Simulation summary

[r2SCAN] crystalline HfTaC2/amorphous ZrO2 gate stack, with 7 interfacial O atoms per nm² (remark: a learned potential made the glass; this method failed its lab check): effective work function = 3.698 eV
[r2SCAN] crystalline NbWC2/amorphous ZrO2 gate stack, with 2 interfacial O atoms per nm² (remark: a learned potential made the glass; this method failed its lab check): effective work function = 4.845 eV
[r2SCAN] MoOs/amorphous Al2O3 gate stack (remark: a learned potential made the glass; this method failed a lab check: effective work function on HfO₂): effective work function = 4.189 eV
[r2SCAN] HfNi on amorphous Al2O3 (remark: a learned potential made the glass; this method failed a lab check: effective work function on HfO₂): effective work function = 3.805 eV
[r2SCAN] crystalline Ti3VN4 on amorphous HfO2 (remark: a learned potential made the glass; this method failed its lab check): effective work function = 3.902 eV
[r2SCAN] crystalline HfTi on amorphous Al2O3 with 2 O/nm² between them (remark: a learned potential made the glass; this method failed its lab check): effective work function = 3.588 eV
[r2SCAN] crystalline Ta3MoC4/amorphous ZrO2 gate stack, with 4.5 interfacial O atoms per nm² (remark: a learned potential made the glass; this method failed its lab check): effective work function = 5.293 eV
[r2SCAN] crystalline MoTa on amorphous ZrO2 with 2 O/nm² between them (remark: a learned potential made the glass; this method failed its lab check): effective work function = 3.817 eV
[r2SCAN] crystalline Hf3NbN4/amorphous HfO2 gate stack (remark: a learned potential made the glass; this method failed its lab check): effective work function = 3.419 eV
[r2SCAN] AlPt on amorphous ZrO2 (remark: a learned potential made the glass; this method failed a lab check: effective work function on HfO₂): effective work function = 3.990 eV
[r2SCAN] crystalline Ti3WC4/amorphous HfSiO4 gate stack, with 4.5 interfacial O atoms per nm² (remark: a learned potential made the glass; this method failed its lab check): effective work function = 4.122 eV
[r2SCAN] crystalline Nb3Zr/amorphous HfO2 gate stack (remark: a learned potential made the glass; this method failed its lab check): effective work function = 3.642 eV